1. dissociation step *Al(C<sub>2</sub>H<sub>5</sub>)F → *AlF + *C<sub>2</sub>H<sub>5</sub> on the (110) facet of RuAl terminated by both Al and Ru: harmonic transition-state theory on optB88-vdW//rev-vdW-DF2 (remark: the same calculation in rev-vdW-DF2 missed its lab check on barriers) log10 of the forward rate constant in s⁻¹ (200 °C) 10.6, log10 of the forward rate constant in s⁻¹ (300 °C) 10.9, log10 of the forward rate constant in s⁻¹ (400 °C) 11.1, log10 of the backward rate constant in s⁻¹ (300 °C, per site at unit coverages) 9.1
2. SiH<sub>3</sub>N(CH<sub>3</sub>)<sub>2</sub>* → SiH<sub>2</sub>N(CH<sub>3</sub>)<sub>2</sub>* + H* over RuSi(110) in the CsCl structure type, Ru/Si-terminated, carrying 3.1 PF<sub>3</sub>/nm², cell cross-section 0.97 nm^2: harmonic transition-state theory on r2SCAN+rVV10//rev-vdW-DF2 (remark: the same calculation in rev-vdW-DF2 missed its lab check on clean surfaces' barriers; may be too fast, as any rise to the separated fragments isn't counted) log10 of the forward rate constant in s⁻¹ (200 °C) 11.0, log10 of the forward rate constant in s⁻¹ (300 °C) 11.5, log10 of the forward rate constant in s⁻¹ (400 °C) 11.8, log10 of the reaction probability per collision from the gas (300 °C, if the layer doesn't block it) 0.0
3. decomposition of adsorbed CCHCHCHC to adsorbed CHCHCHC and adsorbed atomic carbon on the Rh(100) surface: harmonic transition-state theory on optB88-vdW//rev-vdW-DF2 (remark: the same calculation in rev-vdW-DF2 missed its lab check on barriers) log10 of the forward rate constant in s⁻¹ (200 °C) 0.4, log10 of the forward rate constant in s⁻¹ (300 °C) 2.6, log10 of the forward rate constant in s⁻¹ (400 °C) 4.2, log10 of the backward rate constant in s⁻¹ (300 °C, per site at unit coverages) 0.1
4. the reaction CH3C(CH3)CH3* → CH3C(CH2)CH3* + H* on Al-terminated NiAl(100): harmonic transition-state theory on RPBE//rev-vdW-DF2 log10 of the forward rate constant in s⁻¹ (200 °C) 1.4, log10 of the forward rate constant in s⁻¹ (300 °C) 3.3, log10 of the forward rate constant in s⁻¹ (400 °C) 4.7, log10 of the backward rate constant in s⁻¹ (300 °C, per site at unit coverages) -0.5
5. transfer of one hydrogen atom from SiH<sub>4</sub>* to the surface, leaving SiH<sub>3</sub>*, on Co/Si-terminated CoSi(100) with Si preadsorbed at an areal density of 13.7 nm⁻², cell cross-section 1.17 nm^2: harmonic transition-state theory on rev-vdW-DF2 (remark: this method missed its lab check on clean surfaces' barriers) log10 of the forward rate constant in s⁻¹ (200 °C) 4.7, log10 of the forward rate constant in s⁻¹ (300 °C) 5.8, log10 of the forward rate constant in s⁻¹ (400 °C) 6.6, log10 of the backward rate constant in s⁻¹ (300 °C, per site at unit coverages) -1.8, log10 of the reaction probability per collision from the gas (300 °C) -5.9
6. dissociation of adsorbed Ir(cyclo[CCHCHCHCH])(C<sub>2</sub>H<sub>4</sub>)<sub>2</sub> into Ir(C<sub>2</sub>H<sub>4</sub>)<sub>2</sub>* and cyclo[CCHCHCHCH]* on Ir(100): harmonic transition-state theory on rev-vdW-DF2 (remark: this method missed its lab check on barriers; an adsorbate's ring lies on the surface, and has nearly left its metal) log10 of the forward rate constant in s⁻¹ (200 °C) 7.9, log10 of the forward rate constant in s⁻¹ (300 °C) 8.8, log10 of the forward rate constant in s⁻¹ (400 °C) 9.4
7. the reaction HCOOH* → HCOO* + H* on Ru(10-15) precovered with 8.9 CO per nm², 1.35 nm² cell: harmonic transition-state theory on rev-vdW-DF2 (remark: this method missed its lab check on clean surfaces' barriers; the layer rearranges into a higher form than its reference, and a lower one may exist; the search may have missed a lower arrangement of the layer) log10 of the forward rate constant in s⁻¹ (200 °C) 8.6, log10 of the forward rate constant in s⁻¹ (300 °C) 9.3, log10 of the forward rate constant in s⁻¹ (400 °C) 9.8
8. reaction MoHCp(CO)3* → MoH(CO)3* + (Cp)* on Mo(110) precovered with 9.1 NH per nm², cell cross-section 1.75 nm^2: harmonic transition-state theory on rev-vdW-DF2 (remark: this method missed its lab check on clean surfaces' barriers; an adsorbed state may be short-lived; it may split as it lands; the layer has a lower arrangement that the search missed; the barrier may be far too high, as the path may not begin at the reactant's lowest pose; only an estimate, as no saddle converged; may be too fast, as any rise to the separated fragments isn't counted) log10 of the forward rate constant in s⁻¹ (200 °C) -17.6, log10 of the forward rate constant in s⁻¹ (300 °C) -11.9, log10 of the forward rate constant in s⁻¹ (400 °C) -7.9